DFT results

Compound & Case & Method & Remark & Result \\
\hline
LaScO$_3$ with the perovskite structure & (111) film at +2% biaxial strain, space group P21/c & r2SCAN+rVV10 & not checked against measurements & O contribution to the valence band maximum 0.95; proportion of the conduction band edge derived from scandium states 0.58; proportion of the conduction band edge derived from lanthanum states 0.38 \\
rutile TiO$_2$ with 1 Mg_Ti and 1 V_O per 12-f.u. cell & lowest arrangement found, stress-free, space group Pm & r2SCAN+rVV10 & not checked against measurements & O contribution to the valence band maximum 0.97; proportion of the conduction band edge derived from titanium states 0.95; proportion of the conduction band edge derived from oxygen states 0.05 \\